Computed values

pristine Cu(111) compared to a-SiO$_{2}$ with a surface OH density of 4.1 per nm², initial uptake of tetraisopropoxohafnium after the inhibitor aniline (100 Pa; a full layer wherever it stays), precursor at 10 Pa by transition-state theory on rev-vdW-DF2//r2SCAN+rVV10 (no better than guessing on published processes) (remark: this method missed its lab check on sticking probabilities; first steps on ideal surfaces, not a film's selectivity; one patch of a glass that a learned potential made; the limits are for a further step that takes 1 s or no time; the slab has a lower form; this approach missed its lab check on selectivity; uptake on Cu(111) is rough) → log10 uptake-rate ratio, Cu(111) over SiO$_{2}$, at 150 °C (lower bound) -2.8, log10 uptake-rate ratio, Cu(111) over SiO$_{2}$, at 250 °C (lower bound) -3.8, log10 uptake-rate ratio, Cu(111) over SiO$_{2}$, at 350 °C (lower bound) -4.3, upper bound for the uptake rate on Cu(111) relative to that on SiO$_{2}$, as log10, at 150 °C 0.0, upper bound for the uptake rate on Cu(111) relative to that on SiO$_{2}$, as log10, at 250 °C -0.7, upper bound for the uptake rate on Cu(111) relative to that on SiO$_{2}$, as log10, at 350 °C -1.6